Computed values

compound & system & method & remark & reaction energy for dissociation at 0 K [eV] \\
\hline
gas-phase dissociation TeMe(OSiMe3)⁺ → TeMe⁺ + OSiMe3 & - & ωB97M-V//ωB97X-D3(BJ) & not checked against measurements & 3.58 \\
reaction Cr(CO)$_{4}$(PH$_{3}$)⁺(g) → Cr(CO)$_{4}$⁺(g) + PH$_{3}$(g) & - & ωB97M-V//ωB97X-D3(BJ) & not checked against measurements; far from the other functionals; the double hybrid and the other functionals disagree; a ground state's spin is unsure & 0.80 \\
the gas-phase dissociation VCl3(SMe)⁺ → VCl3 + SMe⁺ (rearranged) & - & ωB97M-V//ωB97X-D3(BJ) & not checked against measurements; unsure, as CCSD(T) disagrees & 0.93 \\
gas-phase dissociation Ge(MeCp)2⁺ (rearranged) → Ge(MeCp)⁺ + MeCp & - & ωB97M-V//ωB97X-D3(BJ) & not checked against measurements & 0.66 \\
gas-phase dissociation PtCl2(tmeda)⁺ → PtCl2⁺ + tmeda & tmeda: tetramethylethylenediamine & ωB97M-V//ωB97X-D3(BJ) & not checked against measurements & 6.27 \\
the gas-phase dissociation MnCp(C2H4)(CO)2⁺ → MnCp(CO)2 + C2H4⁺ & - & ωB97M-V//ωB97X-D3(BJ) & not checked against measurements; the double hybrid and the other functionals disagree; a ground state's spin is unsure & 4.65 \\
gas-phase dissociation LaCl2(OtBu)⁺ → LaCl2⁺ + OtBu & - & ωB97M-V//ωB97X-D3(BJ) & not checked against measurements & 1.99 \\
gas-phase dissociation Zr(OMe)4(OMe2)⁺ → Zr(OMe)4⁺ + Me2O & - & ωB97M-V//ωB97X-D3(BJ) & not checked against measurements & 1.38 \\
gas-phase dissociation As(NHMe)3⁺ → As(NHMe)2 + NHMe⁺ (rearranged) & - & ωB97M-V//ωB97X-D3(BJ) & not checked against measurements & 1.05 \\
gas-phase dissociation AlMe2(PH3)⁻ (in loosely held pieces) → AlMe2⁻ + PH3 & - & ωB97M-V//ωB97X-D3(BJ) & not checked against measurements & 0.12 \\
gas-phase dissociation MgCp(NHtBu)⁻ → MgCp + NHtBu⁻ & - & ωB97M-V//ωB97X-D3(BJ) & not checked against measurements; the ion is at best metastable & 2.51 \\
gas-phase dissociation MgCp(vinyl)⁻ → MgCp⁻ + C2H3 & - & ωB97M-V//ωB97X-D3(BJ) & not checked against measurements; the ion is at best metastable & 2.00 \\